Crystal, Case, Method, "Zero-point vibrational energy (ZPVE) correction to the barrier height, measured from the adsorbed state [eV]", ΔZPE of the transition state relative to the separated reactants [eV], Zero-point correction to E_ads before reaction [eV], Change in zero-point energy from the separated reactants to the product [eV]
bare Ag(111) surface, "reaction SiMe3(NMe2) → SiMe3* + NMe2* (dissociative adsorption), slab model with a 1.15 nm² lateral cell", r²SCAN+rVV10, -0.06, -0.07, -0.01, -0.06